First-principles data

Calculations on an In atom (bonded to 5 O; 3.16 Å from the defect) at interstitial H (charge +1; as a hydroxyl; nearest metals Zn at 2.3 Å, In at 2.6 Å, In at 2.7 Å, In at 2.8 Å and In at 3.0 Å) in indium zinc oxide (amorphous, 2 In per 1 Zn) with DFT-r2SCAN (remark: not checked against measurements; a learned potential made the glass; without the cell's charged background, about 0.2 eV higher per unit of positive charge; with the core hole its sign may differ) yield an initial-state In 1s binding-energy shift (relative to its element's mean in the defect-free film) of 0.08 eV and an initial-state In 1s binding-energy shift (relative to the same atom without the defect) of 0.07 eV.